Formula	Space group	System	Functional	Remark	Result	expt.
Nb<sub>2</sub>Pd	#69	-	DFT-HSE06	-	calculated E<sub>gap</sub> 0.0 eV	-
SrNi<sub>2</sub>Ga<sub>3</sub>	#191	-	WC	-	DOS within ~0.2 eV of E<sub>F</sub> 0.708 states/eV per atom	-
wurtzite BP	P63mc	+1.5% biaxial strain in the (10-10) plane, other dimensions held	TM	-	strain-induced change in total energy 7.228 meV atom⁻¹; average in-plane normal stress (+ tensile, − compressive) 6.678 GPa	-
BaCo<sub>2</sub>Sn<sub>2</sub>	#139	-	DFT-r2SCAN	without LO-TO splitting	highest phonon wavenumber at q = 0 (without LO–TO splitting) 213 cm^-1	-
CaAuP	#194	-	BEEF-vdW	-	calculated E<sub>gap</sub> 0.0 eV	-
HfAuLi2	F-43m	-	SevenNet-l3i5 (machine-learned potential)	without LO-TO splitting	highest phonon wavenumber at q = 0 (without LO–TO splitting) 309 cm^-1	-
Cs<sub>2</sub>ZnCl<sub>5</sub>	#123	-	HSE03	-	DOS within ~0.4 eV of E<sub>F</sub> 1.138 states/eV per atom; highest Gamma-point phonon wavenumber of the calculated cell 236.1 cm^-1	-
silica	#5	-2.4% biaxial strain parallel to (010)	evGW0@r2SCAN	-	calculated E<sub>gap</sub> 9.3 eV	unstrained SiO2 (amorphous, fused silica): band gap 9.0 eV (298 K)
ScRuZn<sub>2</sub>	#139	fixed YRuZn<sub>2</sub> cell	HSEsol	-	DOS within ~0.2 eV of E<sub>F</sub> 0.345 states/eV per atom; mean carrier speed at the Fermi energy 6.918 10⁵ m/s	-
aluminum phosphate	#4	-2.4% biaxial strain parallel to (001)	DFT-HSE06	-	calculated E<sub>g</sub> (direct) 7.441 eV; strain-induced change in total energy 1.875 meV atom⁻¹; average in-plane normal stress (+ tensile, − compressive) -0.804 GPa	-
B<sub>2</sub>Al<sub>2</sub>P<sub>3</sub>Sb	#160	-	DFT (LDA)	-	E<sub>form</sub> -0.1 eV/atom	-
ordered Sr<sub>0.8</sub>Ba<sub>0.2</sub>Te	#139	-	PET-OMat-S (machine-learned potential)	-	lowest ω<sub>opt</sub>(Γ) (< 0 if imaginary) 28.42 cm^-1; isotropic average of the lattice thermal conductivity tensor at 300 K 4.699 W/(m·K); lattice thermal conductivity perpendicular to the c axis at 300 K 5.425 W/(m·K); average lattice thermal conductivity of the isotopically pure crystal at 300 K 4.790 W/(m·K)	-
CaSc<sub>2</sub>AlO	#123	-	LAK	-	V/N 19 Å³ per atom	-
Ba<sub>3</sub>PtAu<sub>2</sub>As<sub>3</sub>	#155	-	DFT-r2SCAN	-	V/N 27 Å³ per atom	-
GaAlPBi	#156	fixed GaAlPSb cell	DFT-HSE06	-	calculated E<sub>gap</sub> 0.2 eV	-
RhCd	P213	-	HSE03	-	calculated E<sub>gap</sub> 0.0 eV	-